Calculated properties

MoOCl adsorbate on the silicon-terminated (112) face of tetragonal-phase MoSi2 by rev-vdW-DF2 -> smallest bond length between Mo of the adsorbate and Si of the surface 2.51 Å, shortest adsorbate-surface Mo-Mo bond length 3.20 Å, smallest bond length between O of the adsorbate and Si of the surface 1.67 Å, Mo-Cl bond length of the adsorbed species 2.31 Å, Mo-O bond length of the adsorbed species 1.96 Å